DFT results

Q: What does PBEsol, harmonic give for cubic Pb3BaCl8 (#221)?
A: The lowest zone-centre optic phonon wavenumber calculated with PBEsol (negative when imaginary) is 31 cm^-1, the GGA-PBEsol frequency of the top Gamma-point phonon excluding the LO shift is 204 cm^-1, the lowest cell-doubling zone-boundary phonon frequency from PBEsol (imaginary frequencies given as negative) is 27 cm^-1, the largest imaginary phonon frequency from PBEsol (shown as negative, 0 if none) is 0 cm^-1, the PBEsol highest phonon frequency ω_max is 207 cm^-1 and the PBEsol mean phonon frequency ⟨ω⟩ is 111 cm^-1.

Task: estimate the r²SCAN, static, by perturbation theory result for orthorhombic silver tetrathiophosphate (Ag3PS4) (#31).
Answer: static Kurtz–Perry coefficient dKP 8.80 pm/V and maximum static nonlinear optical coefficient d over all directions for parallel polarisations 17.19 pm/V

Q: What does r²SCAN give for monoclinic LiCsF2 (#15)?
A: The pure quadrupole resonance frequency of ⁷Li is 0.050 MHz and the lithium-7 quadrupolar coupling is 0.099 MHz.

Task: estimate the phonons alone in r²SCAN, at 300 K result for hexagonal Cu2CaSr (#187).
Answer: r2SCAN electron mean free path at room temperature 16.1 nm

Q: What does r²SCAN give for tetragonal CoCeSi3 (#107)?
A: The formation energy is -0.65 eV per atom.

Task: estimate the r²SCAN+rVV10 result for monoclinic BiRb2Cl3F2 (#11).
Answer: formation energy -2.21 eV per atom

Task: estimate the r²SCAN+rVV10 result for tetragonal BiPd5CsS2 (#107).
Answer: net spin moment 0.00 μ_B/atom

Task: estimate the GGA-PBEsol result for monoclinic Ba5O6 (#8).
Answer: optical permittivity ε_opt 4.25, frequency of the lowest Γ-point optical mode 61 cm^-1, top of the phonon spectrum at Γ with the LO–TO correction applied 921 cm^-1 and average frequency of the IR-active modes 118 cm^-1

Q: What does r²SCAN+rVV10 give for tetragonal PbBa3Cl8 (#139)?
A: The maximum phonon frequency ω_max at the Gamma point (no NAC) is 200 cm^-1, the Raman shift of the strongest line from 120 to 400 cm⁻¹ is 175 cm^-1, the dS/dΩ of the strongest Raman line within 120–400 cm⁻¹ is 164.6 10⁻⁹ per cm and steradian, the total Raman scattering efficiency in the 120–400 cm⁻¹ range (excluding LO modes) is 274.2 10⁻⁹ per cm and steradian and the area of the most intense Raman band in the 120–400 cm⁻¹ range as a percentage of the full-spectrum area is 54 %.

Task: estimate the r²SCAN result for Sr2AuAs (Fm-3m).
Answer: mean atomic volume 27.5 Å³ per atom

Task: estimate the GGA-PBEsol result for rhombohedral Bi2Sc3KTe2 (#166).
Answer: phonon-limited resistivity along the most conductive direction at room temperature 37.04 μΩ-cm, ratio of the largest to the smallest principal resistivity 14.70, phonon-limited electrical resistivity at 77 K from the Ziman formula 8.76 μΩ-cm, phonon-limited (1/ρ)(dρ/dT) at room temperature 0.36 % per K, electron mean free time in the Drude model at room temperature 27.3 fs and DFT-PBEsol intraband plasma frequency 1.83 eV

Q: What does isotropic Eliashberg theory in PBEsol give for trigonal technetium (Tc) (#164)?
A: The superconducting Tc within the isotropic approximation to Eliashberg theory is 15.6 K.
Experimentally, Tc (P63/mmc) has a superconducting temperature of 7.77 K (zero field).